Calculated properties

When (0001)-oriented wurtzite Al0.67Sc0.33N between shorted (111)-oriented platinum electrodes (8 cation planes thick, ordered alloy with zigzag chains of the rarer cation, fcc Pt strained to fit the film, abrupt single-domain model, with Al in place of all the outermost cations at its top interface, at the bottom electrode) is calculated with PBEsol with a finer k-mesh on r²SCAN+rVV10 geometries (remark: the same calculation in r2SCAN+rVV10 missed its lab check; includes any change in the interface's bonding), the n-type Schottky barrier for P away from the electrode relative to P toward it is -0.41 eV.
We ran ωB97M-V//ωB97X-D3(BJ) on the gas-phase dissociation GaOI → GaI + O (remark: not checked against measurements) and found that its bond cleavage energy at 0 K is 3.05 eV.
When the gas-phase reaction Ba(OEt)2 → Ba(OEt) + OEt is calculated with PBE0-D3(BJ) (remark: not checked against measurements), the bond dissociation enthalpy (BDE) at 298 K is 364.0 kJ mol⁻¹ and the ΔrS(298 K, 1 bar) is 159 J/(mol K).
We ran transition-state theory on HSE06-D3(BJ)//r²SCAN+rVV10 on the reaction Si-H* + Ru(EtCp)(dmpd) → Si-Ru(dmpd)* + EtCpH (with further changes of bonds; Ru(EtCp)(dmpd) = (2,4-dimethylpentadienyl)(ethylcyclopentadienyl)ruthenium) on H-capped silicon (100)-(2×1) surface, one H on each atom of the dimers (1.18 nm² cell, gas at 10 Pa) (remark: r2SCAN+rVV10 missed its lab check on sticking probabilities; a lower path may exist; crowded by its periodic images; the saddle covers only part of the step; with estimated vibrations) and found that its base-10 logarithm of the unimolecular rate constant from the adsorbed state in s⁻¹ at 250 °C is -3.2.